crystal & space group & functional & single-crystal elastic constant C33 [GPa] & single-crystal elastic constant C44 [GPa] & ν$_{VRH}$ & longitudinal wave velocity of the polycrystalline aggregate [km/s] & polycrystalline transverse sound velocity [km/s] & elastic Debye temperature θ$_{D}$ [K] \\
\hline
Sc$_{4}$PtNi$_{2}$Ga & R$\bar{3}$m & DFT (r2SCAN) & 187.2 & 41.95 & 0.323 & 5.083 & 2.602 & 337.8 \\